Calculated properties

When the elementary step *EtCp + *O → *cyclo[C(CHCH3)CHCHCHCH] + *OH over Rh(111) is calculated with harmonic transition-state theory on RPBE//rev-vdW-DF2 (remark: the barrier may be too low, as DFT didn't follow the whole path), the log10 of the forward rate constant in s⁻¹ (200 °C, per site at unit coverages) is 3.3, the log10 of the forward rate constant in s⁻¹ (300 °C, per site at unit coverages) is 5.0, the log10 of the forward rate constant in s⁻¹ (400 °C, per site at unit coverages) is 6.2 and the log10 of the backward rate constant in s⁻¹ (300 °C, per site at unit coverages) is 5.0.

When Mo(NH3)F* dissociation to Mo(NH2)F* and H* on the Mo/N termination of β-Mo2N(001) is calculated with harmonic transition-state theory on rev-vdW-DF2 (remark: this method missed its lab check on barriers), the log10 of the forward rate constant in s⁻¹ (200 °C) is 6.9, the log10 of the forward rate constant in s⁻¹ (300 °C) is 7.7, the log10 of the forward rate constant in s⁻¹ (400 °C) is 8.3 and the log10 of the backward rate constant in s⁻¹ (300 °C, per site at unit coverages) is -2.2.